Simulation summary

CdAg2S2 [No. 164]
functional: LDA
remark: doubtful: it includes the strain energy of another functional's geometry
energy of formation: -0.22 eV/atom

L11 PtCu, P = 6 GPa
functional: r²SCAN
density of states within about 0.2 eV of the Fermi level: 0.377 states/eV per atom
mean Fermi velocity: 8.196 10⁵ m/s